DFT results

* ZrO₂:La (Pca2₁, 6.25% cation-site substitution, 1.56% of O sites vacant for charge balance), (111) thin film, in-plane biaxial strain -1%, one Zr₃₀La₂O₆₃ quasirandom supercell, homogeneous ferroelectric switching with the path passing through the tetragonal polymorph: PBEsol (remark: not checked against measurements) energy barrier for polarization reversal 44.9 meV per formula unit, end-point energy difference of the switching path (final minus initial) at fixed dopant arrangement 38.6 meV per formula unit, half the switched polarization along c 46.5 μC/cm2